DFT results

When an O atom (bonded to H and O, and to Hf of the surface; donating an H bond to F; one of 2 alike) of intact adsorbed H2O2 on amorphous HfO2 with 6.7 F per nm² (coverage 0.84 per nm²) is calculated with r2SCAN ΔSCF on r2SCAN+rVV10 geometries (remark: its lab check passed, but had no case like this; one small patch, and a learned potential made the glass; the surface is metastable, as it has a lower form; a bond of the surface opens), the initial-state part of the O 1s shift (relative to the substrate's own line) is 3.76 eV.
When an O atom (bonded to C and Si, and to Ti of the surface; O-C 1.42 Å, O-Si 1.71 Å, O-surface Ti 2.27 Å) of intact adsorbed Si(nPr)(OMe)3 on clean TiN(100) (at a coverage of 0.56/nm²) is calculated with r2SCAN ΔSCF on r2SCAN+rVV10 geometries (remark: not checked against measurements), the initial-state part of the O 1s shift (relative to O bonded to C and Si in gaseous Si(nPr)(OMe)3, after adding the adsorbate-free surface's work function) is 0.72 eV.
When an O atom (bonded to H and C, and to La of the surface; donating an H bond to O) of intact adsorbed iPrOH on La2O3(0001) (hexagonal phase, clean surface) (at a coverage of 0.83/nm²) is calculated with r2SCAN ΔSCF on r2SCAN+rVV10 geometries (remark: its lab check passed, but had no case like this; the substrate's O line converged slowly), the initial-state part of the O 1s shift (relative to the substrate's own line) is 1.83 eV.